Simulation summary

When C12H14ClN5O4 in P-1 is calculated with r2SCAN+rVV10, the mean C Bader volume is 7.0 Å3, the mean H Bader volume is 5.6 Å3, the mean O Bader volume is 15.8 Å3, the mean N Bader volume is 14.5 Å3 and the mean Cl Bader volume is 27.0 Å3.
When hexagonal potassium nickel arsenide (K2Ni12As7) in P-6, No. 174 is calculated with DFT-r2SCAN, the mean K Bader volume is 15.0 Å3, the mean Ni Bader volume is 12.0 Å3 and the mean As Bader volume is 17.3 Å3.
When monoclinic Ti3NSe3 in P2_1/m, No. 11 is calculated with DFT-r2SCAN, the mean Ti Bader volume is 9.6 Å3, the mean N Bader volume is 12.8 Å3 and the mean Se Bader volume is 26.2 Å3.
When triclinic rubidium lead rhodium chloride (Rb2PbRhCl8) in P-1, No. 2 is calculated with r2SCAN+rVV10, the mean Rb Bader volume is 27.4 Å3, the mean Pb Bader volume is 22.1 Å3, the mean Rh Bader volume is 13.1 Å3 and the mean Cl Bader volume is 31.1 Å3.